Computed values

crystal & symmetry & case & functional & remark & result \\
\hline
Au$_3$SbS$_3$ & R3c & - & r2SCAN meta-GGA & - & α$_e$ 0.370; polaron binding energy for electrons 6.8 meV; polaron mass for electrons 0.38 m0; Fröhlich coupling constant α for holes 0.507; hole polaron binding energy 9.3 meV; polaron-renormalized hole effective mass 0.74 m0 \\
wurtzite boron arsenide & - & - & r2SCAN meta-GGA & - & α$_e$ 0.006; polaron binding energy for electrons 0.53 meV; polaron mass for electrons 0.31 m0; Fröhlich coupling constant α for holes 0.005; hole polaron binding energy 0.46 meV; polaron-renormalized hole effective mass 0.37 m0 \\
BaCr$_2$O$_4$ & Pmmn & - & r2SCAN+U & - & root-mean-square displacement of Ba along one axis at 0 K 0.037 Å; root-mean-square displacement of Cr along one axis at 0 K 0.036 Å; root-mean-square displacement of O along one axis at 0 K 0.052 Å \\
Cu$_2$HgSnTeSe$_3$ & Cm & - & r2SCAN + SOC & The undoped crystal's own electrons and holes change the coefficient by 10 μV/K or more up to 10²⁰ per cm³ at 300 K, up to 10²⁰ at 600 K and up to 10²⁰ at 900 K, and the second set's often at heavier doping and lower temperature too. Those values, of which some even have their sign reversed, hang on the overlap, and on giving electrons and holes the same relaxation time. r2SCAN can close a real gap & intrinsic conductivity normalised by the scattering time τ along the axis of highest σ at 300 K 2.9 ×10¹⁸ per Ω m s; intrinsic conductivity normalised by the scattering time τ along the axis of highest σ at 600 K 5.6 ×10¹⁸ per Ω m s; intrinsic conductivity normalised by the scattering time τ along the axis of highest σ at 900 K 9.4 ×10¹⁸ per Ω m s; second-highest principal conductivity over scattering time at 300 K without doping 2.5 ×10¹⁸ per Ω m s; second-highest principal conductivity over scattering time at 600 K without doping 4.7 ×10¹⁸ per Ω m s; second-highest principal conductivity over scattering time at 900 K without doping 7.9 ×10¹⁸ per Ω m s \\
ZnPt$_3$O$_8$ & R$\bar{3}$m & - & r2SCAN+rVV10 & - & mean vibrational frequency 386 cm⁻¹; equivalent Debye temperature for the first phonon frequency moment 740 K; largest phonon band gap 0 cm⁻¹; zero-point energy correction 71.8 meV per atom; specific heat c$_v$ at 298 K 0.281 kJ/(kg K) \\
GaTeS$_3$ & P2$_1$/c & - & r2SCAN+rVV10 & - & averaged Ga self-IFC 192 N/m; averaged Te self-IFC 143 N/m; averaged S self-IFC 129 N/m \\
scandium(III) telluride (Sc$_2$Te$_3$) & P$\bar{3}$1c & conduction electrons & r2SCAN + SOC & The undoped crystal's own electrons and holes change the coefficient by 10 μV/K or more up to 10¹⁹ per cm³ at 300 K, up to 10²⁰ at 600 K and up to 10²⁰ at 900 K, and the second set's often at heavier doping and lower temperature too. Those values, of which some even have their sign reversed, hang on the gap, and on giving electrons and holes the same relaxation time. r2SCAN usually makes a gap too narrow. HSE06 gives these bands a gap of 0.54 eV & 300 K Seebeck coefficient when doped to 1e+18 carriers per cubic centimeter -84 uV/K; 300 K Seebeck coefficient when doped to 1e+19 carriers per cubic centimeter -429 uV/K; 300 K Seebeck coefficient when doped to 1e+20 carriers per cubic centimeter -255 uV/K; 300 K Seebeck coefficient when doped to 1e+21 carriers per cubic centimeter -81 uV/K \\
AgMgInF$_6$ & P4$_2$nm & - & r2SCAN meta-GGA & signs depend on the cell's orientation & Pockels coefficient r$_{51}$ 0.26 pm/V; Pockels coefficient r$_{33}$ -0.24 pm/V; Pockels coefficient r$_{13}$ 0.23 pm/V \\